Computed values

zinc-blende SiGe (F-43m), interstitial F, an ordered alloy, charge 0, spin 1/2, about Cs symmetry, nucleus: Ge with 4 Si at 2.38 to 2.41 Å, 3.27 Å from the atom with the most spin, mean of 2 alike by HSE06 (remark: this charge is never the stable one; the isotropic part lacks core polarization) -> principal ⁷³Ge hyperfine value (smallest in size) -15.5 MHz, principal ⁷³Ge hyperfine value (middle in size) -16.4 MHz, principal ⁷³Ge hyperfine value (largest in size) -16.4 MHz
diamond-cubic germanium (Fd-3m), (F$_{\mathrm{i}}$–V$_{\mathrm{Ge}}$) defect complex, at the measured lattice, charge -2, spin 1/2, about C1 symmetry, nucleus: Ge with 3 Ge at 2.47 to 2.54 Å and 1 F at 2.75 Å, 3.24 Å from the atom with the most spin by HSE06 (remark: probably depends on the cell's size; sensitive to the k-mesh; the isotropic part lacks core polarization) -> principal ⁷³Ge hyperfine value (smallest in size) -180 MHz, principal ⁷³Ge hyperfine value (middle in size) -183 MHz, principal ⁷³Ge hyperfine value (largest in size) -197 MHz